Calculated properties

1. Al2Cl3F3 [Fmmm]: TPSS (remark: doubtful: it includes the strain energy of another functional's geometry) mixing enthalpy with respect to Pm-3m AlF3 and Pm-3m AlCl3 86.07 meV/atom